With PET-OMat-S (machine-learned potential), we obtain for orthorhombic PbSiGe2 in Pmm2 a bulk modulus K of 48 GPa.